Computed values

CsLiTeBr5Cl (P1) / GW (G0W0 from HSE06) / calculated E$_{gap}$: 4.63 eV
NaLuRuH6 (F-43m), +2.25% shear strain between [110] and [001] / HISS+SOC / calculated E$_{gap}$: 4.67 eV
V$_{2}$S (No. 129) / HSE06+D3(BJ) / calculated E$_{gap}$: 0.00 eV
Zn$_{2}$Ga$_{2}$O$_{5}$ (No. 160), biaxially strained by +3% in the (10-10) plane, cell otherwise fixed / DD-r2SCANH+SOC / calculated E$_{gap}$: 3.58 eV
V5Mo (P2/m) / LDA / calculated E$_{gap}$: 0.00 eV
KCuC$_{2}$ (No. 12) / LC-ωPBE / calculated E$_{gap}$: 7.54 eV
BNbO$_{4}$ (No. 141) / r2SCAN / calculated E$_{gap}$: 3.11 eV
HgZn$_{3}$STe$_{3}$ (No. 156), under biaxial strain of +0.8% in the (10-10) plane / HSE06 / calculated E$_{gap}$: 0.46 eV
Ag$_{2}$Al$_{2}$Se$_{2}$TeS (No. 1), at 6 gigapascals / HSE06 / calculated E$_{gap}$: 2.40 eV
Sr$_{4}$ZrPb$_{3}$O$_{12}$ (No. 2), under biaxial strain of +1.6% in the (010) plane / HISS / calculated E$_{gap}$: 2.60 eV
YScAlN$_{3}$ (No. 156), uniaxial [1-100] strain of +0.8% / SCAN0 / calculated E$_{gap}$: 2.33 eV
Ba$_{2}$SrPbTe$_{4}$ (No. 10) / PBEsol / calculated E$_{gap}$: 1.75 eV
Zn$_{7}$S$_{2}$Se$_{2}$Te$_{3}$ (No. 160) / PBEsol+D3(BJ) / calculated E$_{gap}$: 0.51 eV
AlBNP (No. 25) / r2SCAN-L / calculated E$_{gap}$: 0.00 eV
ScIn3O6 (R3) / DD-RSH-CAM / calculated E$_{gap}$: 4.83 eV
MgZn$_{2}$C$_{3}$N$_{6}$ (No. 12) / r2SCAN / calculated E$_{gap}$: 2.87 eV